Calculated properties

formula; space group; system; theory; remark; result
H diffusion along the coincidence interface of Ru(0001) with Ti(0001); -; matched at 16:13 surface cells, rotated by 13.9°, Ti strained by 2.2% and 2.2%; r2SCAN; "this method missed its lab check; an idealized interface; metastable, as the host can rebuild around the defect; the defect probably lies lower away from the interface"; energy change on segregation from the lowest-energy site in bulk Ru (negative if energetically favourable) -0.57 eV
gallium(III) nitride; -; Fe on the Ga site neighboring the N self-interstitial, net spin 3 μB at charge +1 and 4 μB at charge 0, in a metastable form at charge +1; HSE06; "may be a broken-symmetry spin state; such energies were too low in their lab check"; "vertical PL energy, conduction band electron captured by the defect at q = +1 0.98 eV; E_abs for electron photoemission to the conduction band from q = 0 (vertical) 2.30 eV; vertical emission energy for radiative capture of a hole by the defect in charge state 0 0.92 eV; Franck-Condon photoionization energy for hole release from charge +1 2.24 eV"
ordered Hf₀.₅Zr₀.₅O₂; Pc; N on the O site neighboring Y on the Zr site, polar orthorhombic phase, Hf and Zr in alternate (001) planes, charge +3, spin 1/2, on the O site with 1 Hf and 2 Zr at a mean 2.11 Å, about C1 symmetry, nucleus: Zr with 7 O at 2.07 to 2.36 Å, 3.2 Å from the atom with the most spin; PBEsol on HSE06 geometries; -; "⁹¹Zr quadrupole coupling constant C_Q 33.4 MHz; atomic spin population (Voronoi partitioning) 0.010 electrons"
4H-silicon carbide; -; Al on the Si site neighboring O on the C site, 4H polytype, charge 0, spin 1/2, on the hexagonal site of C and the quasi-cubic site of Si, about C1 symmetry, nucleus: C with 4 Si at 1.87 to 1.89 Å, 4.6 Å from the atom with the most spin; r²SCAN on HSE06 geometries; -; atomic spin population (Voronoi partitioning) 0.018 electrons
a single Ni adatom on Ti(0001) under 1.5% of biaxial tension; -; -; PBEsol; the adatom is metastable, as it's lower once it enters or rearranges the surface; "nearest-neighbor Ti distance at the lowest-energy site 2.35 Å; perpendicular height over the clean surface's highest atom, in the most favorable site 1.60 Å; absolute value of the Hirshfeld-projected spin moment on the adatom, most stable site 0.01 μ_B"
thermal ALD of Ni2Al3 on Al-terminated Ni2Al3(10-11) from Ni(CH2CHCH2)2, then Al(CH3)2Cl, then H2; -; doses: 10 Pa for 2 s then 100 Pa for 10 s then 100 Pa for 10 s, with 5 s purges; a mean-field microkinetic model on optB88-vdW//rev-vdW-DF2 (worse than guessing on published processes); "this model missed its lab check; growth from the precursor alone may be false; the precursor already loosens a ligand as it lands; the model has no sink for the precursor's carbon, so any that stays limits growth; no growth of Ni2Al3, with solid C favoured; that may be false, as this functional puts deposition too far uphill"; "net growth per cycle (GPC) of Al at 100 °C 0.00 atoms/nm²; net growth per cycle (GPC) of Ni at 100 °C 0.0052 atoms/nm²"
adsorbed cyclo[CCHCHCHCH] on θ-phase CuAl₂(101) with Al/Cu termination; -; -; RPBE//rev-vdW-DF2; the same calculation in rev-vdW-DF2 missed its lab check; ΔE_form (ref. CH₄(g) and H₂(g)) 7.06 eV
Ta_Al at the Σ5 (310)[001] STGB in L1₂ Al₃Sc; -; substituting for Al 2.5 Å from the boundary plane, one solute atom per 1.06 nm²; r2SCAN; not checked against measurements; solute binding energy relative to a substitutional site in bulk Al₃Sc, negative if bound -1.01 eV
reaction Ru(hfac)2(CO)2* → Ru(hfac)(CO)2* + hfac* on Ru(0001) precovered with 15.7 Zn per nm²; -; 1.59 nm² cell, hfac: hexafluoroacetylacetonate; RPBE//rev-vdW-DF2; DFT didn't follow the whole path; transition-state energy relative to the gas-phase reactant 2.25 eV
amorphous phase of Zr₂Al₂O₇; -; reaction Zr-O + HBr → Zr-Br + H-O of one molecule with one Zr-O bond, at one 2.15 Å bond picked for a low transition state, with the attacked Zr bonded to 7 O, and the leaving O to 2 Al and 1 Zr at angles of 103° and 129° to the bond, in the product; r²SCAN+rVV10; "a learned potential made the glass; other bonds change too; the molecule splits at another bond first; the attacked bond doesn't fully break"; "d(Zr–O) between the attacked and leaving atoms 2.37 Å; internuclear distance r between the attacked zirconium and the bromine of the attacking molecule 3.08 Å; Br–H distance (Br from the molecule, H the transferred atom) 2.44 Å; O(leaving)–H(transferred) distance 1.01 Å"
acetylacetone (enol) adsorbed on fluorinated wurtzite ZnO(0001), with 5.6 bridging F per nm²; -; coverage 0.92 per nm², intact; r²SCAN+rVV10; "the slab has an unscreened polarization field; a bond of the surface opens"; "shortest interfacial O-Zn bond, adsorbate O to substrate Zn 2.06 Å; length of the shortest O-H···F H-bond, measured from the adsorbate H atom to the acceptor 1.21 Å; largest adsorption-induced change in O-H bond length 0.099 Å; largest-magnitude change in C-C bond length on adsorption (signed) -0.019 Å; largest adsorption-induced change in C-O bond length 0.018 Å"
monoclinic zirconium oxide; P2₁/c; Ru on the Zr site, charge +1, spin 3/2, about C1 symmetry, nucleus: Zr with 7 O at 2.05 to 2.33 Å, 3.37 Å from the atom with the most spin; PBEsol on HSE06 geometries; "hardly checked against measurements for such a metal; the isotropic part lacks core polarization"; Zr-91 spin-dipolar hyperfine constant A_dip (A∥ = A_iso + 2A_dip) -0.74 MHz
Hf-O bond-breaking reaction in wet etching of Hf silicate by aqueous HCl (cluster model HfF₃-OSi(OH)₃); -; 3 further explicit waters, etchant at 1 mol/L, its parts already together, a path on which the metal first binds the new group; PBE0-D3(BJ)/SMD//B3LYP-D4; "this method missed its lab check; includes the metal's uptake of water; the metal may hold too few waters; forms with a further bridge, which can be much lower, were left out"; "Gibbs energy change ΔG for forming the prereaction complex from the separated reactants at 25 °C -66.9 kJ/mol; G(TS1) − G(separated reactants) for Hf–Cl formation at 25 °C -22.2 kJ/mol; free-energy difference at 25 °C (first intermediate, with the bond intact and a non-water entering group attached to the metal, minus separated reactants) -54.3 kJ/mol; Gibbs free energy change at 25 °C from the separated reactants to the second intermediate, with the bond intact and a new non-water ligand on the metal center -56.7 kJ/mol; ΔG‡ for Hf-O bond cleavage via TS3 measured from the separated reactants at 25 °C -32.4 kJ/mol"
aqueous oxidation of the Si-Sb bond of Si(OH)3-SbH2 (a cluster model of antimony-doped silicon) by peracetic acid; -; 3 further explicit waters, etchant at 1 mol/L, one-step oxidation; r²SCAN-D4/SMD//B3LYP-D4; this method missed its lab check; "maximum Gibbs energy rise from the reactants or any minimum to a later transition state at 25 °C 55.3 kJ/mol; log10 of the reaction rate per bond in 1/s from the Eyring equation at 25 °C with 1 M etchant 3.1"
the gas-phase ion-pair formation e⁻ + AsCl2(SMe) → AsCl2⁻ + SMe⁺ (rearranged) + e⁻; -; -; CCSD(T)//ωB97X-D3(BJ); "not checked against measurements; a ground state's spin is unsure"; thermodynamic energy threshold E_thr at 0 K 8.58 eV
amorphous In-Zn oxide (In:Zn = 1:5); -; "Zn atom (neighbours O at 1.85, 1.97, 2.05 and 2.29 Å; nearest metal Zn at 2.67 Å; 2.03 Å from the defect) at an O vacancy (charge +2; the missing O was bonded to 4 Zn; nearest metals Zn at 1.9 Å, Zn at 2.0 Å, Zn at 2.1 Å, Zn at 2.9 Å and Zn at 3.3 Å)"; LAK ΔSCF on r²SCAN geometries; "not checked against measurements; a learned potential made the glass; without the cell's charged background, about 0.2 eV higher per unit of positive charge"; XPS chemical shift ΔE_b of the Zn 2p level relative to its mean in the defect-free film 0.49 eV